First-principles data

Within LDA, monoclinic AlGaIn2N4 [Pc, no. 7] (+0.8% (001) biaxial strain) is found to have a calculated energy gap of 0.89 eV.

Within HSE06@PBE, 4H-CSi (-1.5% (10-10) biaxial strain) is found to have a calculated energy gap of 3.13 eV. In experiments on unstrained CSi (4H, P63mc), the band gap is 3.26 eV (indirect).